DFT results

## TiSiC2 (space group R3m), ordered, space group R3m, 50% unlike pairs
DFT (PBEsol) results
E_rel (reference: R3m ordering, 25% unlike pairs): 47.42 meV atom⁻¹

## Sc2MnZrO6 (space group R3), lattice parameters set to Sc2MnTiO6 values
PBEsol+DMFT results
maximum long-time d-shell magnetic moment in the paramagnetic phase: 4.799 μB
largest instantaneous d-shell magnetic moment: 4.819 μB

## A15 Mo3Ge (space group Pm-3n)
HSE06 hybrid DFT results
bulk modulus B: 268 GPa

## KSbI4 (space group C2/m)
evGW0@r2SCAN results
computed bandgap: 2.85 eV

## Y3PS2 (space group C2/m), Immm site ordering
r2SCAN meta-GGA results
N(E) within ~0.4 eV of E_F: 0.358 states/eV per atom

## Al2STe2 (space group Imm2)
r2SCAN meta-GGA results
volumetric mass density: 3.827 g/cm3
mean nearest-neighbor separation: 2.378 Å
cell parameter a: 4.145 Å
lattice parameter b: 12.06 Å
length of lattice vector c: 5.923 Å
average distance from the Al site to the atoms in its nearest-neighbour shell: 2.197 Å

## C26H12Se8 (space group P-1), lattice parameters set to C26H12S8 values
rVV10 results
remark: doubtful
electron effective mass: 2.86 m_0

## NiAsO2 (space group P1), no spin
mBEEF results
remark: doubtful: it includes the strain energy of another functional's geometry
total energy relative to the FM-initialised calculation: 395.4 meV per Ni atom